First-principles data

Q: What does r²SCAN give for Ba₂ZnTeO₆ in R3̄m, No. 166?
A: The E_f is -2.3 eV/atom.

Task: estimate the vdW-DF-C09 result for LaRuSi₂ in Cmcm, No. 63 (remark: doubtful: it includes the strain energy of another functional's geometry).
Answer: E_f -0.8 eV/atom

Task: estimate the GGA-PBEsol result for PdCu₂Li₂ in R3̄m, No. 166.
Answer: E_f -0.2 eV/atom

Task: estimate the SOGGA result for PrAuO₃ in R3̄c, No. 167 (remark: doubtful: the cell isn't fully relaxed).
Answer: E_f -1.6 eV/atom

Task: estimate the HSE result for Ag₃TlGa₂Se₆ in I4̄, No. 82.
Answer: E_f -0.5 eV/atom

Task: estimate the MACE-MPA-0 (machine-learned potential) result for SnZn₃Se₃Te in R3m, No. 160.
Answer: E_f -0.5 eV/atom

Task: estimate the AM05 result for Mg₅Ni₆Al in Immm, No. 71 (remark: doubtful: it includes the strain energy of another functional's geometry).
Answer: E_f -0.2 eV/atom

Task: estimate the r²SCAN result for WRuCoAl in Pmmm, No. 47.
Answer: E_f -0.2 eV/atom

Task: estimate the RPA@r2SCAN result for TiIrSi in P-62m.
Answer: E_f -0.9 eV/atom

Task: estimate the SCAN result for Cs2Ag2HfSe4 in C222.
Answer: E_f -1.1 eV/atom

Q: What does GGA-PBEsol give for KMgCl₃ in Pm3̄m, No. 221?
A: The E_f is -2.0 eV/atom.

Task: estimate the optB88-vdW result for CrCu5 in C2/m.
Answer: E_f 0.2 eV/atom

Q: What does WC give for BiCuHf₂N₄ in Cmcm, No. 63?
A: The E_f is -1.0 eV/atom.

Task: estimate the PET-MAD-S 1.6 (machine-learned potential) result for Pb₂Sb₂S₃Po₂ in P3̄m1, No. 164 (remark: doubtful: it includes the strain energy of another functional's geometry).
Answer: E_f -0.4 eV/atom

Q: What does GGA-PBEsol give for MgCuAlTe₃ in Cm, No. 8?
A: The E_f is -0.4 eV/atom.

Q: What does WC give for OsAsP in P2/m, No. 10 (remark: doubtful: it includes the strain energy of another functional's geometry)?
A: The E_f is -0.4 eV/atom.